DFT results

α-Si3N4 [P31c], S substituting for N (site 2 of 4), 1 in 16 / SCAN / net μ_spin per cell 1 μB / max. atomic spin moment m_s 0.044 μB
NbWMoS6 [Cm] / rev-vdW-DF2 (remark: doubtful: it includes the strain energy of another functional's geometry) / enthalpy of formation -1.05 eV/atom
ZrV2O6H2 [P-3m1] / DFT (PBEsol) / calculated band gap 2.53 eV
(001) Co2Cu surface [P2/m], 6.2 Å thin film / EAM (force field) / surface energy per unit area 1.69 J m-2
Cd4HgTe5 [Imm2] / DFT (PBE) / enthalpy of formation -0.39 eV/atom
Fe3CoNi8 [Pmmm], point defect Au_Ni (site 2 of 5), with 12.5% gold / DFT (PBE) / electronic density of states near the Fermi level (within about 0.4 eV) 0.930 states/eV per atom / near-E_F spin polarization -61.58 % / net μ_spin per cell 14.72 μB / max. atomic spin moment m_s 2.921 μB
Mo2SeSTe2, nanosheet / DFT-LDA / electron effective mass 0.76 m_e
cubic Laves phase ZrV2, point defect Hf_Zr, 1 out of 8 / optB86b-vdW / substitution energy E_sub -0.05 eV
(010) TaW surface [Cmmm], 9.2 Å thin film / DFT (PBE) / work function 4.75 eV
(100) Ga3AsSb2 surface [I-4m2], 10.6 Å thin film / DFT (PBEsol) / E_vac − E_CBM 4.15 eV
(001) rock salt YBi surface [Fm-3m], 19.0 Å thin film / RPBE (remark: doubtful: it includes the strain energy of another functional's geometry) / surface energy per unit area 0.37 J m-2
loellingite FeAs2 / HSE06 hybrid DFT / calculated minimum direct band gap 1.612 eV
Ta3Mo3N4 [P4mm], point defect P_N (site 3 of 4), with 6.25% phosphorus / DFT (PBEsol) / electronic density of states near the Fermi level (within about 0.4 eV) 0.348 states/eV per atom
(100) ZnSiO3 surface [C2/m], 5.0 Å thin film / revPBE / calculated band gap 2.15 eV
(001) ZrTa2C3 surface [Immm], 19.3 Å thin film / DFT (PBE) / surface energy per unit area 3.64 J m-2
GaS [R-3m], nanosheet, 2-layer / PBE+D3 / ionization potential (IP) 5.95 eV [measured: GaS (P63/mmc): ionisation energy 6.5 eV]
Ga2TeSe [P3m1], sheet, 2 layers / PBE+D3(BJ) / cleavage energy E_cl 0.34 J m-2
C54 TiSi2 [Fddd], (100) surface, 3.6 Å film / DFT (PBEsol) / surface energy per unit area 2.20 J m-2
NaLiTaNbO6 [R3] / MACE-MPA-0+D3(BJ) (machine-learned potential) / θ_D from the mean sound velocity 494.5 K
(001) BaSeS3 surface [P2_1/m], 6.8 Å thin film / DFT (PBEsol) / E_vac − E_CBM 3.73 eV
(010) NbWMo2 surface [Cmm2], 4.5 Å thin film / DFT (PBE) / calculated band gap 0.00 eV
1T-GeI2 / rev-vdW-DF2 / a 4.243 Å / c-axis length 6.924 Å [measured: a = 4.249, c = 6.833 Å (hexagonal, single crystal)]
ScCu2InO4 [P-3m1], neutral In-on-Cu antisite, 32-atom cell, from the pure elements / DFT-LDA / defect formation enthalpy ΔH_f 0.35 eV
(001) W2MoSi6 surface [C222], 6.6 Å thin film / DFT (PBEsol) / work function 4.40 eV
C49 HfSi2, point defect V_Si^{0} (next to 4 Hf and 4 Si), 30-atom supercell / optB86b-vdW / electronic density of states near the Fermi level (within about 0.4 eV) 0.256 states/eV per atom
ZrSnS2TeSe, sheet / DFT (PBE) (remark: doubtful: it includes the strain energy of another functional's geometry) / enthalpy of formation -0.77 eV/atom
(0001) Nb3S4 surface [P6_3/m], 6.7 Å thin film / r2SCAN+SOC / electronic density of states near the Fermi level (within about 0.2 eV) 0.477 states/eV per atom
(101) KNi2S2 surface [I4/mmm], 11.0 Å thin film / DFT (PBE) / magnetization M 0.24 μ_B/atom
(100) VMoC surface [I-4m2], 6.2 Å thin film / DFT (PBEsol) / electronic density of states near the Fermi level (within about 0.2 eV) 0.902 states/eV per atom
Rb3Mn2Cl7 [I4/mmm] / TPSS / max. atomic spin moment m_s 4.519 μB [measured: ordered moment 4.3 μB (Sr3Ti2O7 type, for Mn, along c, precipitated from solution, neutron diffraction)]
CuCr2S4 [I4_1/amd], point defect Pt_Cr, 1 out of 8 / MACE-MPA-0 (machine-learned potential) / substitution energy E_sub 1.19 eV
SrNi2Ge2 [I4/mmm] / DFT (PBE) / enthalpy of formation -0.50 eV/atom